DFT results

compound & symmetry & system & theory & remark & result \\
\hline
rock-salt TiN & Fm-3m & Zr substituting for Ti, 12.5% Zr & PBEsol & - & a 4.257 Å; mean dopant–neighbour distance over the 6 closest atoms 2.183 Å; volume change per atom 3.687 % \\
ilmenite CdSnO$_{3}$(11-20) surface & #148 & film 5.5 angstroms in thickness & PBEsol & - & ionisation energy 6.72 eV \\
ZrSe2 & - & sheet & PET-MAD-S 1.6 (machine-learned potential) & - & frequency of the highest optical mode at Γ in the computed cell 253.9 cm⁻¹ \\
Mo3InTe3 & P63/m & (0001) surface, 4.6 Å film & PBEsol & - & work function φ 4.55 eV \\
OsSbSe(010) surface & #14 & film 9.5 angstroms in thickness & PBEsol & - & surface energy γ 1.31 J/m2 \\
Heusler TiCo2Sn & Fm-3m & (110) surface, 8.5 Å film & r2SCAN & doubtful: it includes the strain energy of another functional's geometry & surface energy γ 2.01 J/m2 \\
hexagonal Ag$_{2}$O & #164 & - & r2SCAN & - & N(E) within ~0.4 eV of E$_{F}$ 0.482 states/eV per atom \\
BaMg14Ga & Amm2 & Cd substituting for Mg (site 1 of 7), 1 in 28 & PBEsol & doubtful: it includes the strain energy of another functional's geometry & ΔE$_{sub}$ -0.18 eV \\